| crystal | space group | theory | E(VB) − E(VB−1) [eV] |
|---|---|---|---|
| K2Pb2Ti2O7 | P-3 | DFT-r2SCAN | 0.42 |
| Ca2P2O7 | C2/m | DFT-r2SCAN | 0.20 |
| Rb3PaSn2S6 | C2/m | r²SCAN+rVV10 | 0.67 |
| K2UO2Br4 | C2/m | r²SCAN+rVV10 | 0.05 |
| C24H20N4 | I-42m | r²SCAN+rVV10 | 0.34 |
| LaPaGe2O8 | I-4m2 | DFT-r2SCAN | 0.00 |
| Ac2Sn2O7 | Fd-3m | DFT-r2SCAN | 0.00 |
| Rb2CuAuBr6 | I4/mmm | r²SCAN+rVV10 | 0.76 |
| Cs3TlTe4 | Immm | r²SCAN+rVV10 | 0.15 |
| Y2ZrSe5 | Pnma | DFT-r2SCAN | 0.12 |
| CaNbO2N | P2_1/c | DFT-r2SCAN | 0.00 |
| BaAg2SiTeSe3 | P1 | r²SCAN+rVV10 | 1.47 |
| Rb3LaF6 | C2/m | DFT-r2SCAN | 0.05 |
| Dy2(SO3)2(SO4)·2H2O | C2/c | DFT-r2SCAN | 0.00 |
| Bi2ZnTiO6 | P4mm | r²SCAN+rVV10 | 1.35 |
| C13H9ClF5N | Pc | r²SCAN+rVV10 | 0.00 |